Computed values

MoSi2 (P6222), on the lattice of CrSi2 by DFT-HSE06 → theoretical smallest valence-to-conduction band gap at the same k-point 1.267 eV
orthorhombic KLaZr<sub>2</sub>O<sub>6</sub> (Pmm2) by DFT-r2SCAN (remark: doubtful) → volume per atom 14.2 Å³ per atom
orthorhombic MnCoFe<sub>6</sub> (Pmm2), at 8 GPa by DFT-PBEsol → volume per atom 9.7 Å³ per atom
CuAu-I GaAlAs<sub>2</sub>, +2% biaxial strain in the (001) plane by DFT (LDA) (remark: without LO-TO splitting) → ω<sub>max</sub>(Γ) 364 cm-1
hexagonal MgHgSe<sub>2</sub> (P6<sub>3</sub>mc) by DFT-PBEsol (remark: doubtful: it includes the strain energy of another functional's geometry) → formation energy from the elements -0.70 eV per atom
monoclinic ScGaSi<sub>2</sub>O<sub>7</sub> (C2) by DFT-r2SCAN → lowest zone-center optical phonon frequency (negative if imaginary) 150.0 cm-1
TiSSe, nanosheet, on the lattice of SnSSe by rSCAN (remark: doubtful) → conduction band minimum below the vacuum level 5.70 eV
monoclinic Cd<sub>3</sub>PbS<sub>2</sub>Se<sub>2</sub> (Pm) by HSE06@PBE → theoretical band gap 1.40 eV
rhombohedral In<sub>4</sub>TeSe<sub>2</sub>S (R3m) by DFT (LDA) → bulk elastic modulus 34 GPa
Ba2YCu3O8 (P4/mmm) by DFT-r2SCAN → cell parameter a 3.880 Å, lattice parameter c 11.42 Å, calculated density 6.586 g/cm³, average nearest-neighbor distance 2.103 Å, minimum first-shell distance around O 1.940 Å, longest O bond length in the first coordination shell 2.008 Å
monoclinic AlSbP<sub>2</sub>Br<sub>2</sub> (P2/m) by PET-MAD-S 1.6 (machine-learned potential) → bulk elastic modulus 42 GPa
monoclinic Ti<sub>3</sub>NbO<sub>8</sub> (P2/m), +1.5% biaxial strain in the (100) plane by DFT-PBE → volume per atom 11.1 Å³ per atom